First-principles data

## VO2F (Pna21)
derived from perturbation theory for the dielectric response (r2SCAN) results
maximum refractive index n over all polarization directions: 2.53
maximum principal-axis Born charge Z* for V: 7.81 e

## CaY2Te4 (Fd-3m)
r2SCAN+rVV10 results
ρ_calc: 4.55 g/cm^3
energy above the lowest-energy combination of other phases: 93 meV/atom
energy of cohesion: 4.64 eV per atom

## SbI (Pnma, orthorhombic)
vdW-DF-cx results
ρ_calc: 5.50 g/cm^3

## RhTe3 (C2/m, monoclinic)
r2SCAN+D4 results
magnetic moment: 0.00 μ_B/atom

## BeF6 (I4/mmm, tetragonal)
DFT-r2SCAN results
optical dielectric constant calculated with r2SCAN: 1.74

## LiNiZn (Imm2, orthorhombic)
DFT-PBEsol results
ρ_calc: 6.17 g/cm^3
electronic density of states at the Fermi level N(E_F): 0.37 per eV per atom

## Na2PdS2 (Cmc21, orthorhombic)
DFT-r2SCAN results
magnetic moment: 0.00 μ_B/atom

## CsCuZrTe3 (Cmcm, orthorhombic)
r2SCAN+rVV10 results
E_form: -0.98 eV per atom

## CuZrTe2 (P-3m1, trigonal)
DFT-r2SCAN results
theoretical E_gap: 0.00 eV

## PdP2Br4 (Immm, orthorhombic)
rev-vdW-DF2 results
ρ_calc: 3.31 g/cm^3
energy above the lowest-energy combination of other phases: 121 meV/atom

## Tl2Ge2Se5 (C2/c, monoclinic)
r2SCAN+rVV10 results
electron density-of-states effective mass: 2.53 m_0
electron effective mass in the lightest direction: 0.82 m_0
heaviest principal electron mass: 2.00 m_0
energy of the next band above the CBM at the same k-point, relative to the CBM: 0.29 eV
hole DOS mass: 1.91 m_0
lowest hole effective mass in any crystal direction: 0.91 m_0

## AgTi2(PO4)3 (R-3c, rhombohedral)
r2SCAN+rVV10 results
ρ_calc: 3.52 g/cm^3
energy above the lowest-energy combination of other phases: -23 meV/atom
energy of cohesion: 5.82 eV per atom

## As4S (Pmma, orthorhombic)
r2SCAN+rVV10, averaged at 300 K results
average hole effective mass: 0.44 m_0

## Tl7Se8 (Fm-3m, cubic)
anisotropic Eliashberg theory in r2SCAN results
r2SCAN superconducting critical temperature from the anisotropic Eliashberg equations: 4.8 K

## NaPbF3 (P63)
DFT-r2SCAN results
V/N: 16.4 Å³ per atom

## TcPt8 (I4/mmm, tetragonal)
DFT-r2SCAN results
magnetic moment: 0.31 μ_B/atom

## LiAuTe (F-43m, cubic)
r2SCAN+rVV10 results
magnetic moment: 0.00 μ_B/atom

## Tl2PdI4 (P4/mmm, tetragonal)
r2SCAN+rVV10 results
ρ_calc: 6.14 g/cm^3
energy above the lowest-energy combination of other phases: 34 meV/atom
energy of cohesion: 2.63 eV per atom

## PtAlSi (Pnma, orthorhombic)
DFT-r2SCAN results
E_form: -0.58 eV per atom

## PbBiTe (P3m1), compare: mixture
PBEsol against the same mixture results
PBEsol decomposition energy ΔE_decomp (compound minus competing-phase mixture): 252 meV/atom

## YThS2 (R-3m, rhombohedral)
PBEsol, harmonic results
lowest Γ-point optical phonon frequency (PBEsol, negative if imaginary): 118 cm-1
highest Γ-point phonon frequency without LO-TO splitting (PBEsol): 305 cm-1
PBEsol-calculated frequency of the lowest-lying cell-doubling phonon (negative for an unstable mode): 67 cm-1
largest imaginary phonon frequency from PBEsol (shown as negative, 0 if none): 0 cm-1
maximum lattice vibrational frequency at the PBEsol level: 311 cm-1
⟨ω_ph⟩ from PBEsol: 197 cm-1

## Ca2Y3Ge3 (P63/mcm)
DFT-r2SCAN results
magnetic moment: 0.11 μ_B/atom

## Zn2Si2O3(PO4)2 (P1, triclinic)
DFT-r2SCAN results
ε_s: 5.8

## NaTlMg2F6 (R3)
DFT-r2SCAN results
optical dielectric constant: 2.49
minimum optical vibrational frequency: 65 cm-1
highest Γ-point phonon frequency including LO–TO splitting: 530 cm-1
frequency of Na vibrating in phase with its periodic images: 123 cm-1

## LaTiO2N (Ima2, orthorhombic)
DFT-HSE06 results
E_form: -2.84 eV per atom

## GeCl2 (C2/c, monoclinic)
mBJ results
theoretical minimum direct gap minus fundamental gap with the modified Becke–Johnson potential: 0.00 eV

## LiBeVO4 (Cmcm, orthorhombic)
DFT-r2SCAN results
V/N: 9.8 Å³ per atom

## LuAgCdSe3 (Imm2)
r2SCAN+rVV10 results
lowest Γ-point optical vibrational wavenumber: 31 cm-1
phonon ω_max: 205 cm-1

## CaSb2 (P21/m, monoclinic)
r2SCAN+rVV10 results
ρ_calc: 5.47 g/cm^3
energy above the lowest-energy combination of other phases: -4 meV/atom
energy of cohesion: 3.33 eV per atom
electronic density of states at the Fermi level N(E_F): 0.20 per eV per atom

## ScNiGe (Pnma)
DFT-r2SCAN results
ρ_calc: 6.34 g/cm^3
energy above the lowest-energy combination of other phases: -63 meV/atom
energy of cohesion: 5.04 eV per atom
electronic density of states at the Fermi level N(E_F): 0.43 per eV per atom

## Li2TiS3 (C2/c, monoclinic)
DFT-HSE06 results
theoretical E_gap: 1.63 eV

## LaFe6Co6B6 (R-3m, rhombohedral)
DFT-r2SCAN results
E_form: -0.23 eV per atom